Simulation summary

Calculations on a stack of SiO2 on the polar faces of 4H-SiC (model 2) (interface 1, the Si face, (0001), of 4H-SiC against SiO2) with HISS (remark: one small model of the interface; the same calculation in HSE06 missed its lab check) yield a valence band offset (VBM of 4H-SiC less that of amorphous SiO2) of 2.60 eV and a conduction band offset (CBM of amorphous SiO2 less that of 4H-SiC) of 2.27 eV.
With PBEsol, we obtain for Ga-doped polar orthorhombic Hf0.5Zr0.5O2 (Pca2₁) with Ga on 6.25% of cation sites and charge-compensating vacancies on 1.56% of O sites ((001) film at -3% biaxial strain, one quasi-random Hf15Zr15Ga2O63 cell, single domain, axis 1 the long one and 3 along the polarization as counted from fluorite) (remark: not checked against measurements) an elastic constant C11 of 422 GPa, an elastic constant C22 of 394 GPa, an elastic constant C33 of 424 GPa, an elastic constant C23 of 165 GPa, an elastic constant C13 of 133 GPa and an elastic constant C12 of 213 GPa.
Calculations on the reaction HBr(g) → HBr(surface, split or whole) on AlN(10-10) (initially clean) + 9.7 HBr(ads) per nm² (0.93 nm² cell) with r2SCAN+rVV10 (remark: not checked against measurements; a rebuilt layer, which a real surface needn't reach) yield a mean ΔE_rxn from zero up to this coverage of -2.30 eV and an interval-averaged reaction energy (coverage from 6.5/nm² to the current coverage) of -0.76 eV.
Calculations on an isolated system of one neutral argon atom and one neutral titanium atom (lowest electronic state found, relative to the separate atoms) with scalar-relativistic r2SCAN (remark: not checked against measurements; r2SCAN's free Ti atom has a configuration that isn't the lowest in CCSD(T)) yield an interaction potential at an internuclear distance of 1.4 Å of 19.05 eV, an interaction potential at an internuclear distance of 1.5 Å of 13.14 eV, an interaction potential at an internuclear distance of 1.6 Å of 9.019 eV, an interaction potential at an internuclear distance of 1.8 Å of 4.216 eV, an interaction potential at an internuclear distance of 2 Å of 1.862 eV and an interaction potential at an internuclear distance of 2.2 Å of 0.803 eV.
Calculations on rock salt AlN with Cr on 16.7% of the cation sites (stress-free, one quasi-random Al40Cr8N48 cell) with HSE06 on r2SCAN+rVV10 geometries (remark: not checked against measurements; an electronic state is unsure) yield a VBM relative to wurtzite, aligned at the anions of -1.04 eV and a LUMO level relative to the wurtzite phase's LUMO, aligned at the anions of 0.84 eV.
With HSE06 (partly with r2SCAN force constants) + T-matrix and Boltzmann transport, we obtain for Au replacing Sn in rutile tin dioxide (space group P4_2/mnm, tetragonal) (charge +1, no free-carrier scattering, 1e20 defects/cm³) (remark: the same calculation in r2SCAN missed its lab check on dopants that give free carriers) a mode-averaged phonon scattering rate at 1.5 THz due solely to defect-induced mass disorder of 0.45 ns⁻¹, a mode-averaged phonon scattering rate at 2 THz due solely to defect-induced mass disorder of 2.1 ns⁻¹, a mode-averaged phonon scattering rate at 3 THz due solely to defect-induced mass disorder of 29 ns⁻¹, a mode-averaged phonon scattering rate at 4 THz due solely to defect-induced mass disorder of 24 ns⁻¹, a mode-averaged phonon scattering rate at 6 THz due solely to defect-induced mass disorder of 17 ns⁻¹ and a mode-averaged phonon scattering rate at 8 THz due solely to defect-induced mass disorder of 13 ns⁻¹.
Calculations on a parallel bilayer of SnS2 on ZrS2 in AbC AbC stacking (sites lettered from the bottom, anions in capitals, strained to a common lattice) with HSE06 on r2SCAN+rVV10 geometries (remark: not checked against measurements) yield an energy of the valence band top at the Gamma point measured from the vacuum level above of -7.119 eV, a fraction of the VBM probability density in layer 1 from the bottom of 99 %, a fraction of the VBM probability density in layer 2 from the bottom of 1 %, an E_C(M) − E_vac,top of -5.193 eV, a CBM weight on layer 1 from the bottom of 81 % and a CBM weight on layer 2 from the bottom of 19 %.
With B2GP-PLYP-D3(BJ)//ωB97X-D3(BJ), we obtain for gaseous tBu-dad (name: 1,4-di-tert-butyl-1,4-diazabutadiene) (remark: the ion is at best metastable) an adiabatic ionization energy (AIE) of 8.38 eV.
Calculations on the elementary step SiClN(CH3)2* + * → N(CH3)2* + SiCl* on Si-terminated CoSi2(111) with rev-vdW-DF2 (remark: this method missed its lab check) yield an activation energy from the adsorbed reactant of 0.50 eV.
Calculations on F trapped at a vacancy in Pt (space group Fm-3m) (F next to 12 Pt, including the vacancy's formation, F taken from F2 gas) with PBEsol on rescaled r2SCAN geometries (remark: not checked against measurements; run without spin, though r2SCAN would give the crystal moments) yield a heat of solution without zero-point correction of 0.61 eV and a ZPE-corrected solution energy (ZPE from r2SCAN) of 0.60 eV.
With PBEsol on HSE06 geometries, we obtain for a defect pair of a Si monovacancy and an O interstitial in beta-silicon nitride (space group P6_3/m, hexagonal) (charge -3, spin 1/2, about Cs symmetry, nucleus: Si with 4 N at 1.62 to 1.79 Å, 4.82 Å from the atom with the most spin) an atomic spin population (Voronoi partitioning) of 0.003 electrons.
With PBE0-D3(BJ)//ωB97X-D3(BJ), we obtain for the gas-phase dissociative electron attachment e⁻ + GaMe2(SH) → GaMe(SH)⁻ + CH3 (remark: not checked against measurements) a thermochemical threshold E_th(0 K) of 1.52 eV.